Simulation summary

Crystal; Symmetry; Theory; K0 [GPa]
orthorhombic KLi2Sb; Pmmn; PET-OMAD-S+D3(BJ) (machine-learned potential); 21